Simulation summary

## Pd3Pt (I4/mmm, no. 139), lattice parameters set to Rh3Pt values
DFT-PBEsol results
ab-plane electron-phonon resistivity at room temperature: 8.366 μΩ-cm
phonon-limited resistivity along the c axis at room temperature: 10.58 μΩ-cm
dimensionless electron–phonon coupling λ_el-ph: 0.357
electron mean free path at room temperature: 6.618 nm

## LaAuSi2 (R-3m), on the lattice of LaRhSi2
DFT-PBEsol results
ab-plane electron-phonon resistivity at room temperature: 27.68 μΩ-cm
phonon-limited resistivity along the c axis at room temperature: 34.62 μΩ-cm
dimensionless electron–phonon coupling λ_el-ph: 0.199
electron mean free path at room temperature: 16.61 nm

## LaScSbTe (R3m, no. 160)
DFT (r2SCAN) results
ab-plane electron-phonon resistivity at room temperature: 24.74 μΩ-cm
phonon-limited resistivity along the c axis at room temperature: 22.95 μΩ-cm
dimensionless electron–phonon coupling λ_el-ph: 0.246
electron mean free path at room temperature: 8.611 nm

## HfNiSi4 (R-3m, no. 166), lattice parameters set to TiNiSi4 values
DFT-PBEsol results
ab-plane electron-phonon resistivity at room temperature: 36.96 μΩ-cm
phonon-limited resistivity along the c axis at room temperature: 19.28 μΩ-cm
dimensionless electron–phonon coupling λ_el-ph: 0.311
electron mean free path at room temperature: 9.060 nm